Computed values

[HSE06] Cs2YbBrCl3 in Cmme: energy relative to the Immm order = -2.079 meV/atom